Calculated properties

At the vdW-DF level, V$_{2}$LiO$_{4}$ spinel (initial space group Fd-3m) shows a heat of formation of -2.58 eV/atom.
According to DFT (PBE), TmVNi3B (P6/mmm) has a heat of formation of -0.38 eV/atom.
According to DFT-LDA, PdZn$_{3}$Mn$_{4}$ (Im-3m, #229) has a heat of formation of 0.22 eV/atom.
According to DFT (PBEsol), Mo2SSe3 (P3m1) (remark: doubtful: it includes the strain energy of another functional's geometry) has a heat of formation of -0.78 eV/atom.
According to r2SCAN+rVV10, PbSe (Cmcm) (remark: doubtful: it includes the strain energy of another functional's geometry) has a heat of formation of -0.66 eV/atom. Experimentally, PbSe (Fm-3m) has a formation enthalpy of -102.9 kJ/mol (298 K).
At the SevenNet-l3i5 (machine-learned potential) level, ordered PbZr$_{0.5}$Ti$_{0.5}$O$_{3}$ (R3m, #160) shows a heat of formation of -2.36 eV/atom.
According to DFT (PBEsol), Mg$_{3}$Au (P-6m2, #187) has a heat of formation of -0.21 eV/atom.
At the PET-OMat-S (machine-learned potential) level, InCsCl$_{2}$ (Cmcm, #63) shows a heat of formation of -1.51 eV/atom.
According to DFT (PBE), NbScO$_{4}$ (P-4m2, #115) has a heat of formation of -2.94 eV/atom.
At the PBE+D3 level, PbMg$_{3}$F$_{8}$ (Cmmm, #65) (remark: doubtful: it includes the strain energy of another functional's geometry) shows a heat of formation of -3.10 eV/atom.
According to MACE-MPA-0 (machine-learned potential), Be$_{3}$HgS$_{3}$Se (P3m1, #156) has a heat of formation of -0.66 eV/atom.
At the r2SCAN meta-GGA level, TaNb2P3 (Cm) shows a heat of formation of -1.08 eV/atom.
At the PET-OMat-S (machine-learned potential) level, Cu6CTe (P-6m2) shows a heat of formation of 0.63 eV/atom.
At the DFT (PBE) level, TiHf$_{2}$N$_{3}$ (C2/m, #12) (C2/m ordering) shows a heat of formation of -1.74 eV/atom.
At the PBE+U level, CoMnGeO$_{4}$ (C2/m, #12) shows a heat of formation of -1.88 eV/atom.
At the SevenNet-0 (machine-learned potential) level, ordered Hf$_{0.5}$Zr$_{0.5}$O$_{2}$ (Pban, #50) shows a heat of formation of -3.44 eV/atom.